Simulation summary

Ba₄PtTi₂O₁₀ (Cmce, No. 64) / r2SCAN / dNN(Ti–O): 1.78 Å / dNN(Pt–O): 2.03 Å / dNN(Ba–O): 2.68 Å